DFT results

## Ti<sub>6</sub>CN<sub>5</sub> (C2/m)
PET-OMat-S (machine-learned potential) results
formation energy: -1.6 eV/atom

## TaNb4N5 (Amm2)
DFT-PBE results
remark: doubtful: it includes the strain energy of another functional's geometry
formation energy: -1.2 eV/atom

## Al2PAs (Cm)
PET-OMAD-S (machine-learned potential) results
formation energy: -0.5 eV/atom

## zinc-blende ZnS (F-43m)
PET-OMAD-S (machine-learned potential) results
formation energy: -0.8 eV/atom
experiment: formation enthalpy -204.1 kJ/mol, or -1.058 eV/atom (sphalerite, 298.15 K)